Q: What does LDA+SOC give for monoclinic TlHSe (space group Pm) (remark: doubtful: it includes the strain energy of another functional's geometry)?
A: The ΔH_f is -0.09 eV per atom.

Task: estimate the optB88-vdW result for monoclinic InGaSe₂Te (space group Cm) (remark: doubtful: it includes the strain energy of another functional's geometry).
Answer: ΔH_f -0.40 eV per atom

Q: What does DFT-PBEsol give for Cr2MoFe (space group R-3m)?
A: The ΔH_f is 0.15 eV per atom.

Q: What does r2SCAN+D3(BJ)-ATM give for ScHfPtPd (space group F-43m)?
A: The ΔH_f is -0.99 eV per atom.

Q: What does RPA@PBEsol give for tetragonal MoCuAl₂ intermetallic (space group P4/mmm) (remark: doubtful: it includes the strain energy of another functional's geometry)?
A: The ΔH_f is -0.23 eV per atom.

Task: estimate the DFT-PBEsol result for triclinic MgAgGaSe₂S (space group P1).
Answer: ΔH_f -0.71 eV per atom

Q: What does vdW-DF3-opt2 give for orthorhombic CdHgZn₄S₂Te₄ (space group C222)?
A: The ΔH_f is -0.43 eV per atom.

Task: estimate the TM result for orthorhombic ordered In₃SbSe₀.₅S₁.₅ (space group Amm2) (remark: doubtful: it includes the strain energy of another functional's geometry).
Answer: ΔH_f -0.34 eV per atom

Task: estimate the r2SCAN+SOC result for AuCuSn (space group Imm2).
Answer: ΔH_f -0.01 eV per atom

Q: What does r2SCAN+rVV10 give for monoclinic ordered MoSe₁.₇₅S₀.₂₅ (space group Cm)?
A: The ΔH_f is -0.68 eV per atom.

Q: What does DFT-PBEsol give for orthorhombic ordered KNa₀.₇₅Li₀.₂₅S₀.₅Se₀.₅ (space group Fmm2)?
A: The ΔH_f is -1.11 eV per atom.

Task: estimate the PET-OMAD-S+D3(BJ) (machine-learned potential) result for rhombohedral cesium rubidium gold phosphide CsRb₂Au₃P₂ (space group R-3m).
Answer: ΔH_f -0.46 eV per atom

Task: estimate the TM result for rhombohedral NiCu intermetallic (space group R-3m).
Answer: ΔH_f 0.02 eV per atom

Q: What does MS-B86bl give for trigonal SnSi₂Ge₃ (space group P3m1)?
A: The ΔH_f is 0.10 eV per atom.

Q: What does DFT-HSE06 give for tetragonal calcium palladium nitride CaPdN (space group P4/mmm) (remark: doubtful: it includes the strain energy of another functional's geometry)?
A: The ΔH_f is -0.48 eV per atom.

Q: What does MS-B86bl give for cubic ZrCu₄Al intermetallic (space group F-43m)?
A: The ΔH_f is -0.23 eV per atom.